{"formula": "Nb2ScB6", "sg": "P6/mmm", "xc": "GGA-PBEsol", "magnetic moment [μ_B/atom]": 0.0}
{"formula": "Mg2HgZn3", "sg": "P63/mmc", "xc": "r²SCAN", "magnetic moment [μ_B/atom]": 0.0}
{"formula": "Sr2Ba3Ge3", "sg": "Cmcm", "xc": "r²SCAN", "magnetic moment [μ_B/atom]": 0.0}
{"formula": "AlAuS2", "sg": "I-42d", "xc": "r²SCAN", "magnetic moment [μ_B/atom]": 0.0}
{"formula": "NbO3CN", "sg": "P1", "xc": "r2SCAN+rVV10", "magnetic moment [μ_B/atom]": 0.0}
{"formula": "Nb3AsTe3", "sg": "P63/m", "xc": "r2SCAN+rVV10", "magnetic moment [μ_B/atom]": 0.0}
{"formula": "MoW2Se6", "sg": "P-62m", "xc": "r2SCAN+D4", "magnetic moment [μ_B/atom]": 0.0}
{"formula": "K4TeO5", "sg": "I4", "xc": "r²SCAN", "magnetic moment [μ_B/atom]": 0.0}